Computed values

Q: What does PBEsol on r²SCAN geometries give for one impact of a neutral 25 eV O atom on rearranged form of amorphous Si3N4 with NH2 and NH (incident along the normal, on a line that passes 1.12 Å from N 4.2 Å below the top and 0.41 Å from Si 5.2 Å below the top, slab at 0 K) (remark: not checked against measurements; one trajectory, not a mean; a learned potential made the glass)?
A: The ΔE_final of the relaxed O-holding slab and everything that left it, at rest, relative to the untouched slab plus free O is -2.46 eV.